DFT results

formula, symmetry, system, theory, remark, result, experiment
ilmenite-type ZnGeO3, R-3, "Ir substituting for Zn, 1 in 8", DFT-HSE06, doubtful, computed width of the largest electronic gap close to E_F 2.305 eV, -
trigonal Zr3Co2In3, "P31m, No. 157", "point defect V_In^{0}, periodic cell with 24 atoms", HSE12s, -, density of states within about 0.4 eV of the Fermi energy 0.375 states/eV per atom, -
trigonal BaInGe, "P3m1, No. 156", "point defect V_In^{0}, 27-atom cell, μ_i = μ_i(pure element)", PET-OMat-S (machine-learned potential), -, defect formation energy 0.8 eV, -
trigonal PdNiIn2Bi, "P3m1, No. 156", -, HSE03, -, density of states within about 0.2 eV of the Fermi energy 0.392 states/eV per atom, -
CdGe2O5, P-1, "(010) surface, 9.9 Å film", r2SCAN+D3(BJ)-ATM, -, surface energy per unit area 1.5 J m-2, -
CsSrF3, P4/mbm, "neutral Sr vacancy, 30-atom cell, from the pure elements", r2SCAN+D4, doubtful: it includes the strain energy of another functional's geometry, defect formation energy 14.2 eV, -
tetragonal Ti2NbC2N, "I4mm, No. 107", "point defect V_Ti^{0} (next to 5 C and 1 N), 30-atom cell, μ_i = μ_i(pure element)", DFT-HSE06, doubtful: it includes the strain energy of another functional's geometry, defect formation energy 6.4 eV, -
cubic perovskite SrFeO3, Pm-3m, "Rh substituting for Sr, 1 in 7", DFT-PBEsol, -, substitution energy E_sub 7.3 eV, -
monoclinic ordered AgAl0.5Ga0.5Te2, "Pc, No. 7", -, PET-OMat-S (machine-learned potential), -, polycrystalline shear modulus in the Voigt-Reuss-Hill approximation 13.02 GPa; isotropic Young's modulus in the Voigt–Reuss–Hill (VRH) scheme 35.01 GPa; highest zone-center phonon frequency of the computed cell 322.7 cm⁻¹; alloy formation enthalpy from the Pmn21 parent compounds AgAlTe2 and AgGaTe2 -0.860 meV/atom; Poisson's ratio (Voigt–Reuss–Hill average) 0.344; v_L (polycrystal) 3.203 km s⁻¹, -
tetragonal CsKPdH2, "I4mm, No. 107", "(110) surface plane, 12.0 Å thin film", DFT-PBEsol, -, computed bandgap energy 1.3 eV, -
LaAu6, C2/c, "(100) surface, 7.7 Å film", r2SCAN+SOC, -, computed bandgap energy 0.0 eV, -
tetragonal LaHf2Ir2, "I4/mmm, No. 139", "point defect Pt_Ir, with 25% platinum", optPBE-vdW, -, density of states within about 0.4 eV of the Fermi energy 0.775 states/eV per atom, -
rhombohedral CaLaAsSe, "R3m, No. 160", "(11-20) surface plane, 6.4 Å thin film", DFT-HSE06, -, IP 3.8 eV, -
CsCl-type LaIn, Pm-3m, -, HISS, -, density of states within about 0.4 eV of the Fermi energy 0.406 states/eV per atom, -
cubic Ca6SnO8, "Fm-3m, No. 225", "point defect Fe_Sn, 1 in every 4 substituted", DFT-r2SCAN, -, net magnetic moment of the simulation cell (spin only) 2 Bohr magnetons; highest spin magnetic moment among all atomic sites 1.905 Bohr magnetons, -
monoclinic Li2ThTl2S4, "C2/m, No. 12", "point defect Sb_S (next to 1 Li), 1 in every 16 substituted", r2SCAN+rVV10, -, net magnetic moment of the simulation cell (spin only) 1 Bohr magnetons; highest spin magnetic moment among all atomic sites 0.370 Bohr magnetons, -
rhombohedral Sc4PdNi2Ag, "R-3m, No. 166", -, r2SCAN+rVV10, -, density of states within about 0.4 eV of the Fermi energy 0.674 states/eV per atom, -
monoclinic Ca5Al4, "C2/m, No. 12", -, SG4, -, density of states within about 0.4 eV of the Fermi energy 0.745 states/eV per atom, -
monoclinic NbIr, "P21/m, No. 11", "(001) surface plane, 9.8 Å thin film", DFT-PBEsol, -, computed bandgap energy 0.0 eV, "bulk NbIr (phase not stated): band gap 0 eV (a metal, no gap)"
rhombohedral Ti5W3C4, "R3m, No. 160", "vanadium at the W position (site 3 of 3), 1 in every 12 substituted", r2SCAN+D3(BJ)-ATM, -, substitution energy E_sub -0.5 eV, -
tetragonal SnSTe, "I41md, No. 109", -, DFT-HSE06, doubtful: this method may have relaxed the cell to another structure than the given one, density of states within about 0.4 eV of the Fermi energy 0.208 states/eV per atom, -
monoclinic CaNi2F6, "C2/m, No. 12", -, DFT-HSE06, -, highest spin magnetic moment among all atomic sites 1.787 Bohr magnetons; median optical transition energy 17.23 eV, -
orthorhombic Ag14GaSn, "Amm2, No. 38", "point defect V_Ag^{0} (site 6 of 7), 32-atom cell, μ_i = μ_i(pure element)", DFT-HSE06, doubtful: it includes the strain energy of another functional's geometry, defect formation energy 0.4 eV, -
Sc5GeS4, -, "(110) film, about 12 Å thick ({210} on the underlying cubic axes), with Lu for the outermost Sc", mBEEF, -, WF 2.5 eV, -
orthorhombic Ti4Fe2As3, "Amm2, No. 38", "(010) surface plane, 22.1 Å thin film", DFT-r2SCAN, doubtful, WF 3.8 eV, -
rhombohedral Rh3Sn4, "R-3m, No. 166", "point defect Ag_Rh (next to 2 Rh and 6 Sn), 1 in every 12 substituted", DFT-PBEsol, -, density of states within about 0.4 eV of the Fermi energy 0.415 states/eV per atom, -
ordered W0.2Mo0.8S0.8Se1.2, -, 2D sheet, DFT-r2SCAN, doubtful, IP 5.9 eV, -
trigonal ordered Cs0.5K0.5NaTe, "P-3m1, No. 164", "(11-20) surface plane, 10.7 Å thin film", DFT-HSE06, -, electron affinity (EA) 1.9 eV, -
rhombohedral Rb2KCu3AsP, "R3m, No. 160", -, DFT-HSE06, -, bulk modulus 22 GPa, -
GeSi5C2, P3m1, "S substituting for C (next to 4 Si), 1 in 8", DFT (LDA), doubtful: it includes the strain energy of another functional's geometry, substitution energy E_sub -0.9 eV, -
monoclinic SrCuGe2, "P21/m, No. 11", -, DFT-PBEsol, -, computed bandgap energy 0.0 eV, -
cubic cobalt (Co), "Fm-3m, No. 225", "point defect Cd_Co, 1 in every 27 substituted", MS-B86bl, doubtful: it includes the strain energy of another functional's geometry, substitution energy E_sub 1.6 eV, -